Simulation summary

Q: What does r2SCAN give for Ca₅LaN₄ [C2/m]?
A: The elastic tensor component C46 is -3.9 GPa.

Q: What does r2SCAN give for PdTiZr [I4mm]?
A: The elastic tensor component C11 is 211 GPa, the elastic tensor component C12 is 83.0 GPa, the elastic tensor component C13 is 127 GPa, the elastic tensor component C33 is 145 GPa, the elastic tensor component C44 is 67.8 GPa and the elastic tensor component C66 is 47.4 GPa.